Simulation summary

amorphous InGaZnO4 with 6.9 OH/nm², band of the O-H stretch of OH bonded to Ga and Zn (one mode per cell) at the reacting site after the step O-H* + O-AlCl2* → (O)2AlCl* + HCl (earlier: AlCl3 monomer binds at O-H and loses Cl as HCl), 1.2 nm² per periodic cell
functional: PBEsol
remark: not checked against measurements; one small patch, and a learned potential made the glass; other bonds also changed, which the equation doesn't show; the product may have lower forms; rough, from few k-points
IR intensity per cell summed over both in-plane directions: 140 km/mol

hydroxylated α-Al2O3(0001) surface with 15.3 bridging OH groups per nm², band of the antisymmetric Al-O stretch of O bonded to three Al (one mode per cell) at the reacting site after the step O-SiMe3* + Al2Me6 → O-Al2Me5* + SiMe4 (earlier: SiMe3(NMe2) binds at O-H and loses NMe2 as HNMe2), 1.4 nm² per periodic cell
functional: rev-vdW-DF2
remark: not checked against measurements; the product may have lower forms
per-cell infrared absorption intensity for light polarized normal to the surface: 31 km/mol

α-cristobalite SiO2(101) surface with 4.9 single silanol groups per nm², band of the rock of CH3 bonded to C (mixed with the C-C stretch of CH3 bonded to C; the 3rd highest in wavenumber of 3 such; one mode per cell) at the reacting site after the step O-H* + SiMe3(NEt2) → O-SiMe2(NEt2)* + CH4, 1.6 nm² per periodic cell
functional: PBEsol
remark: not checked against measurements; the product may have lower forms
per-cell infrared absorption intensity for light polarized normal to the surface: 1.8 km/mol

pristine Mo(110) slab, band of the antisymmetric deformation of CH3 bonded to Pt (mixed with the antisymmetric deformation of CH3 bonded to two Mo and Pt; 2 modes per cell) at the reacting site after the step Pt(MeCp)Me3 → Pt(MeCp)Me2* + Me*, 1.1 nm² per periodic cell
functional: r2SCAN+rVV10
remark: not checked against measurements; other bonds also changed, which the equation doesn't show; the product may have lower forms
per-cell infrared absorption intensity for light polarized normal to the surface: 0.2 km/mol